Calculated properties

compound & symmetry & system & theory & remark & result \\
\hline
wurtzite ZnO(10$\bar{1}$0), initially bare, with O replaced by 2 F at 0.7 per nm² & - & recoil ejection of Zn from the surface, kick along the outward normal to the Zn atom, which has 2 Zn-O and 2 Zn-F bonds to the surface and lies 1.36 Å below the highest atom, 1.34 nm² cell at 0 K, one trajectory after a recoil of 9.324 eV, the departing fragment being the kicked atoms with any ligands that hung on them, less any that have broken away & r2SCAN molecular dynamics & - & magnetic moment within the departing fragment's atomic spheres (at 10.09 fs) 0.00 μB; magnetic moment within the departing fragment's atomic spheres (at 22.37 fs) 0.00 μB; magnetic moment within the departing fragment's atomic spheres (at 37.25 fs) 0.00 μB; magnetic moment within the departing fragment's atomic spheres (at 54.99 fs) 0.28 μB; magnetic moment within the departing fragment's atomic spheres (at 72.99 fs) 0.36 μB; magnetic moment within the departing fragment's atomic spheres (at 96.99 fs) 0.35 μB \\
BH$_3$ adsorbed on the Ir(211) surface with 1.6 preadsorbed acetylacetonate ligands per nm² & - & 1.82 nm² cell, acac: acetylacetonate & rev-vdW-DF2 & this method missed its lab check on clean surfaces; a bond is so stretched that an adsorbate may be little more than its pieces; an adsorbed state may be short-lived; the layer has a lower arrangement that the search missed; the search may have missed a lower arrangement of the layer; the clean surface was searched harder than the layer; the clean surface's cell may differ in width & change in adsorption energy from the clean surface (positive if weaker) 0.45 eV \\
amorphous Y$_2$Si$_2$O$_7$ network & - & reaction Y-O + NH3 → Y-NH2 + H-O of one molecule with one Y-O bond, at one 2.39 Å bond picked for a low transition state, with the attacked Y bonded to 8 O, and the leaving O to 1 Si and 2 Y at angles of 92° and 112° to the bond & r2SCAN+rVV10 & barely checked against measurements; a learned potential made the glass; other bonds change too; probably about 0.2 eV too low, to judge by coupled cluster on molecules; the search is unsure in glasses with a metal & transition-state energy (relative to the free gas and the empty glass) 0.13 eV; activation barrier (from the molecule's lowest state beside the bond) 0.51 eV \\
amorphous mixed oxide of indium, gallium and zinc in the atomic proportions 2:1:3 & - & Zn atom (bonded to 4 O; 3.96 Å from the defect) at an O vacancy (charge 0; the missing O was bonded to 2 In, 1 Ga and 1 Zn; nearest metals In at 1.7 Å, Zn at 1.9 Å, Ga at 2.1 Å, In at 2.7 Å and Zn at 3.7 Å) & r²SCAN & such values missed their lab check; a learned potential made the glass & quadrupole coupling C_Q of ⁶⁷Zn 24.8 MHz; field-gradient asymmetry η 0.27 \\
monoclinic HfO$_2$ & P2$_1$/c & nearest-neighbor V$_{\mathrm{O}}$–V$_{\mathrm{O}}$ pair, on the O site with 4 Hf neighbours at a mean 2.20 Å and the O site with 4 Hf neighbours at a mean 2.20 Å, net spin 0 μB at charge 0 and 1 μB at charge -1, in a metastable form at charge 0 & HISS & this method missed its lab check & transition level above valence band (0/-1) 5.60 eV; transition level below conduction band (0/-1) 0.98 eV \\
bare Cu2O(111) & - & surface Cu atom (bonded to O, and to Cl of the adsorbate; 0.7 Å below the adsorbate-free surface's top heavy atom) beside reacted SiMe3Cl (split into C3H9Si (on Cu and O) and Cl (on Cu)), coverage 0.81 per nm² & r2SCAN+rVV10 & another termination may be more stable; the surface is metastable, as it has a lower form; includes a rearrangement of the slab; other products may be lower & bond length Cu-O 1.85 Å; bond length Cu-Cl (to the adsorbate) 2.10 Å \\
elementary step cyclo[CH(SiI$_3$)CHCHCHCH]* → (Cp)* + SiI$_3$* on Ni/Si-terminated (010) NiSi in the b < a < c axis convention & - & - & harmonic transition-state theory on optB88-vdW//rev-vdW-DF2 & the same calculation in rev-vdW-DF2 missed its lab check on barriers & log10 of the forward rate constant in s⁻¹ (200 °C) 3.4; log10 of the forward rate constant in s⁻¹ (300 °C) 5.2; log10 of the forward rate constant in s⁻¹ (400 °C) 6.4; log10 of the reaction probability per collision from the gas (300 °C) 0.0 \\
Ni3Si & Pm-3m & P migration by the interstitial mechanism, on the way P takes a site of Ni and pushes that atom out, at the highest saddle for diffusion in three dimensions, P next to 8 Ni and 4 Si, host Ni displaced off the lattice sites & r²SCAN & - & shortest P-Ni distance 2.13 Å; shortest P-Si distance 2.65 Å; distance of P from the nearest ideal Ni site (a vacated one) 0.23 Å \\
a single Ag adatom on Ta(110) under 1.5% of biaxial tension & - & - & r2SCAN+rVV10 & not checked against measurements & hopping diffusion barrier in the easiest direction 0.291 eV \\
cubic SiC & F$\bar{4}$3m & vacant C site at the perfect dislocation of pure screw character, Burgers vector 1/2⟨110⟩, line along ⟨110⟩, core structure: glide set, reconstructed with a double period, one defect per 12.3 Å of line & HSE06 on r2SCAN geometries & not checked against measurements & transition level above the bulk valence band (+1/0, in the bulk) 1.82 eV \\
reaction Ru(EtCp)(dmpd)* + O* → Ru(EtCp)* + CH3C(CH2)CHC(CH3)CH2O* on Ru(10-11) & - & dmpd: 2,4-dimethylpentadienyl & harmonic transition-state theory on rev-vdW-DF2 & this method missed its lab check on barriers; only an estimate, as no saddle converged & log10 of the forward rate constant in s⁻¹ (200 °C, per site at unit coverages) 6.2; log10 of the forward rate constant in s⁻¹ (300 °C, per site at unit coverages) 7.4; log10 of the forward rate constant in s⁻¹ (400 °C, per site at unit coverages) 8.2; log10 of the backward rate constant in s⁻¹ (300 °C, per site at unit coverages) -11.7 \\
excess boron atom in a-WSi$_2$ & - & in one cell, at the most stable site, with nearby atoms Si 1.97, Si 2.04, Si 2.10, W 2.24, W 2.25, W 2.32 Å away, without zero-point energy & PBEsol on rescaled r2SCAN geometries & not checked against measurements; a site's energy may be too low, if the glass itself settled; a learned potential made the glass & solution energy at the most stable site (per atom, from α-rhombohedral B) -0.09 eV \\
cubic Y$_2$O$_3$ & - & nearest-neighbor Ca$_{\mathrm{Y}}$–Si$_{\mathrm{Y}}$ pair, in its lowest form at each charge & DD-r2SCAN & the pair may not be bound; its two charges lie on unlike sites or axes; not checked against measurements & transition level above valence band (0/-2) 5.85 eV; pressure coefficient of the transition level's height above the valence band (0/-2) 43 meV/GPa; pressure coefficient of the transition level's depth below the conduction band (0/-2) -14 meV/GPa \\
dissociation of adsorbed Al(CH$_3$)$_3$ into adsorbed Al(CH$_3$)$_2$ and CH$_3$ on the Al/Rh-terminated RhAl(110) surface bearing 3.0 CH$_2$CHCH$_2$ per nm² & - & 1.01 nm² cell & optB88-vdW//rev-vdW-DF2 & the same calculation in rev-vdW-DF2 missed its lab check on clean surfaces' barriers; the barrier may be too high, as the path starts above the reactants' lowest state; the saddle has no imaginary mode on a rigid slab; the layer rearranges into a higher form than its reference, and a lower one may exist & activation barrier from the adsorbed reactant 0.72 eV; reverse activation barrier from the separately adsorbed products 1.21 eV; energy of the transition state relative to the gas-phase reactant -0.44 eV \\
O-vacancy defect in a-In-Ga-Zn-O of metal composition In:Ga:Zn = 4:1:1 (atomic) & - & 174-atom sample no. 5 & HSE06 + transition-state theory with r2SCAN prefactors & a learned potential made the glass; not checked against measurements; a lower path may be missing & log10 of the diffusivity's Arrhenius prefactor in cm²/s (charge +2, 100 to 400 °C) -0.6 \\
Ge(111) bearing one H per top Ge atom, following adsorption of 1.6 HCl per nm² & - & 1.25 nm² cell & HSE06//r2SCAN+rVV10 & a rebuilt layer, which a real surface needn't reach; r2SCAN+rVV10 missed its lab check on level shifts & highest occupied level of the slab's upper half (relative to vacuum) -5.47 eV; lowest unoccupied level of the slab's upper half (relative to vacuum) -4.26 eV \\
single Mn adatom on 1.5% biaxially tensile-strained Al(111) & - & - & RPBE & not checked against measurements & hopping diffusion barrier in the easiest direction 0.039 eV \\
gas-phase dissociative electron attachment e⁻ + Se(NH2)(NHtBu) → Se(NHtBu)⁻ + NH2 & - & - & B2GP-PLYP-D3(BJ)//ωB97X-D3(BJ) & not checked against measurements & thermochemical threshold energy at 0 K 0.82 eV \\
H:Si$_{0.5}$Ge$_{0.5}$(100)-2×1 with one terminal H on each of the two atoms of every dimer & - & recoil ejection of H from the surface, kick 25° from the outward normal at a random open azimuth to the H atom, which has 1 H-Ge bond to the surface and is outermost, 1.22 nm² cell at 0 K & r²SCAN & not checked against measurements & frozen-atom removal energy (to take neutral H far away with every atom frozen) 3.17 eV \\
otherwise clean InP(110) & - & reaction H2(g) + CH3* → H* + CH4(g) (exchange with a surface group; the molecule's H atom bonds to the surface group's C atom, and the rest of the molecule stays on the surface) at a surface In atom, a neighbouring P bears H, 1.47 nm² cell & transition-state theory on RPBE//r2SCAN+rVV10 & not checked against measurements & log10 of the rate of crossing the barrier in s⁻¹ (from the gas at 1 Torr, per free site, 400 °C) -7.4; log10 of the rate of crossing the barrier in s⁻¹ (from the gas at 1 Torr, per free site, 550 °C) -5.4; log10 of the rate of crossing the barrier in s⁻¹ (from the gas at 1 Torr, per free site, 700 °C) -4.1 \\
CH$_3$OH(ads) → CH$_3$(ads) + OH(ads) on EtCp-precovered Rh(111) (1.9 (EtCp) per nm²) & - & 1.57 nm² cell & rev-vdW-DF2 & this method missed its lab check on clean surfaces' barriers & activation barrier from the adsorbed reactant 2.08 eV; reverse activation barrier from the separately adsorbed products 2.21 eV; energy of the transition state relative to the gas-phase reactant 1.48 eV \\
amorphous Ga-Zn oxide (Ga:Zn = 1:5) & - & defect-free & r2SCAN ΔSCF & such values missed their lab check; a learned potential made the glass & change in the mean binding-energy difference O 1s less Zn 2p (relative to crystalline ZnO, highest of 7 quenched samples) -0.13 eV; scatter (1σ) of the change in the mean binding-energy difference O 1s less Zn 2p (over 7 quenched samples) 0.09 eV \\
monoclinic Ga$_2$O$_3$ & - & Ag$_{\mathrm{Ga}}$ center, charge +1, spin 1/2, on the Ga site with 6 O at a mean 2.00 Å, about C1 symmetry, nucleus: O with 3 Ga at 1.87 to 2.04 Å and 1 Ag at 2.22 Å, 4.36 Å from the atom with the most spin & PBEsol on HSE06 geometries & - & isotropic ¹⁷O hyperfine coupling a -40.8 MHz; axial ¹⁷O hyperfine coupling b (A∥ = a + 2b) -29.1 MHz; quadrupole coupling eQVzz/h of ¹⁷O -1.84 MHz; net spin on the atom (in its Voronoi cell) 0.182 electrons \\
NiCl$_2$(10$\bar{1}$4) slab & - & ligand transfer Cl* + Hdmae → dmae* + HCl (dmae = 2-dimethylaminoethoxide), which hands dmae to a top Ni atom (originally bonded to 5 Cl), 1.44 nm² cell & r2SCAN+rVV10 & not checked against measurements & adsorption energy before reaction (negative if bound) -1.59 eV; reaction energy (from the separated reactants to the adsorbed products, before desorption) -0.72 eV; reaction energy (from the separated reactants to the separated products, in the surface's lowest form found) -0.74 eV \\